Calculated properties

Sc3Ni2RhSn3 (space group P-62m), (10-10) surface, ending in half a plane of ScRhSn over Sn by r2SCAN meta-GGA -> perpendicular relaxation of the outermost scandium atoms away from the slab's central plane -0.40 Å, perpendicular relaxation of the outermost tin atoms away from the slab's central plane 0.30 Å, perpendicular relaxation of the outermost rhodium atoms away from the slab's central plane -0.20 Å
CaSiP2 (space group P41212), (102) surface, ending in P over 3 Ca (out of Ca3Si), CaSi (out of Ca3Si) and P, from the bulk band edges by HSE06 hybrid DFT -> IP 4.99 eV
(211)-oriented Fe₇Co surface (space group Im3̄m), terminated by Fe₃Co over 4 Fe by r2SCAN meta-GGA -> E_vac − EF 4.14 eV
AgCrHfS4 (space group Imma), (001) surface, ending in 2 S over 2 Hf, from the bulk band edges by HSE06 hybrid DFT -> EA 4.56 eV